First-principles data

SiC (silicon carbide) in F-43m, recoiling C atom, struck atom bonded to 4 Si, 24.8 eV transferred, single event, 184 atoms per cell, 0 K, initial momentum ~3° off [110] and 33° off the direction to a bonded atom, C lying 3.1 Å downrange at a lateral offset of 0.2 Å by r²SCAN molecular dynamics → number of carbon vacancies remaining 0.00, number of silicon vacancies remaining 0.00, residual misplaced atom count (interstitial, shifted or anti-site) 2, like-atom replacement count 0.00, final distance of the primary recoil atom from its original lattice site 2.0 Å